Computed values

With HISS + transition-state theory with a kT/h prefactor, we obtain for V_O near the a-HfO2/1L-WSe2 interface (6.3 Å into the amorphous HfO2 from interface 1, total charge 0, reaction: among the atoms of the O vacancy + H2, a step that breaks Hf-O, Hf-O, Hf-O and Hf-H and forms Hf-H and Hf-O) (remark: one path at one site in one model; a more direct path may be much lower; the start differs between HSE06 and r2SCAN; not checked against measurements) a log10 of the zero-point-energy-corrected forward reaction frequency in Hz (s⁻¹) at 125 °C of 9.6 and a log10 of the zero-point-energy-corrected forward reaction frequency in Hz (s⁻¹) at 400 °C of 11.2.

With r2SCAN + transition-state theory with a kT/h prefactor, we obtain for silicon dangling bond with two Si neighbors and one O neighbor, near the interface between Si(001) and HfO2 (0.4 Å into the Si from interface 1, the upper (001) face of Si against HfO2, total charge -1, reaction: Si-H + H in a bond of the channel → bare Si + H2) (remark: one path at one site in one model; the bonds that change differ from those named; the same calculation in HSE06 missed its lab check) a log10 of the zero-point-energy-corrected forward reaction frequency in Hz (s⁻¹) at 125 °C of 0.6, a log10 of the zero-point-energy-corrected forward reaction frequency in Hz (s⁻¹) at 400 °C of 5.8, a base-10 logarithm of the reverse rate constant (s⁻¹) including zero-point energy at 125 °C of 7.0 and a base-10 logarithm of the reverse rate constant (s⁻¹) including zero-point energy at 400 °C of 9.7.

With r2SCAN+rVV10 + transition-state theory with a kT/h prefactor, we obtain for an O vacancy near the interface of orthorhombic HfO2(100) on amorphous SiO2 (1.8 Å into the orthorhombic HfO2 from interface 1, total charge 0, reaction: the O vacancy + H2 → 2 H on its cations) (remark: one path at one site in one model; an end point may not be fully relaxed; more than one step, with one saddle converged; not checked against measurements) a log10 of the zero-point-energy-corrected forward reaction frequency in Hz (s⁻¹) at 125 °C of 8.4 and a log10 of the zero-point-energy-corrected forward reaction frequency in Hz (s⁻¹) at 400 °C of 10.5.

Calculations on the •Si≡Si_2O defect in the near-interface region of HfO2/SiO2 on (001)-oriented Si (structural model 2) (0.5 Å into the Si from interface 1, the upper (001) face of Si against SiO2, total charge 0, reaction: Si• + HCl → Si-Cl + H) with HSE06 + transition-state theory with a kT/h prefactor (remark: one path at one site in one model; not checked against measurements) yield a log10 of the zero-point-energy-corrected forward reaction frequency in Hz (s⁻¹) at 125 °C of 7.3, a log10 of the zero-point-energy-corrected forward reaction frequency in Hz (s⁻¹) at 400 °C of 9.9, a base-10 logarithm of the reverse rate constant (s⁻¹) including zero-point energy at 125 °C of 6.5 and a base-10 logarithm of the reverse rate constant (s⁻¹) including zero-point energy at 400 °C of 9.4.

Calculations on an N atom with a dangling bond and two back bonds to Si near the boundary between nitridated SiO2 and the (001) Si substrate (1.9 Å into the amorphous SiO2 from interface 2, total charge +1, reaction: N-H → bare N + H on a nearby anion) with r2SCAN + transition-state theory with a kT/h prefactor (remark: one path at one site in one model; a carrier stays in the bands, so the reacting atoms have another charge; not checked against measurements) yield a log10 of the zero-point-energy-corrected forward reaction frequency in Hz (s⁻¹) at 125 °C of -25.1, a log10 of the zero-point-energy-corrected forward reaction frequency in Hz (s⁻¹) at 400 °C of -9.3, a base-10 logarithm of the reverse rate constant (s⁻¹) including zero-point energy at 125 °C of 6.4 and a base-10 logarithm of the reverse rate constant (s⁻¹) including zero-point energy at 400 °C of 9.3.

Calculations on a Ga dangling bond back-bonded to three As atoms near the HfO2/GaAs(110) interface (1.0 Å into the GaAs from interface 2, the lower (110) face of GaAs against HfO2, total charge 0, reaction: Ga• + H2O → Ga-OH + H) with r2SCAN+rVV10 + transition-state theory with a kT/h prefactor (remark: one path at one site in one model; the released atom ends up bonded, not free; the reactants have a lower arrangement; not checked against measurements) yield a log10 of the zero-point-energy-corrected forward reaction frequency in Hz (s⁻¹) at 125 °C of 10.2 and a log10 of the zero-point-energy-corrected forward reaction frequency in Hz (s⁻¹) at 400 °C of 11.5.